DFT results

| formula | symmetry | theory | result |
|---|---|---|---|
| Na3PSe4 (sodium tetraselenophosphate) | No. 215 | HSEsol | formation enthalpy -0.82 eV atom⁻¹ |
| Ti2ZnSi | P4/nmm | a learned potential, on a structure that the potential relaxed and DFT didn't | equilibrium volume V_0 from ML force field relaxation only (no DFT relaxation) 15.72 A^3/atom; ΔE_f with both energy and relaxation from an ML potential instead of DFT -0.276 eV atom⁻¹; ML-potential decomposition energy (negative if stable, structure relaxed by the potential and not by DFT) 273 meV per atom |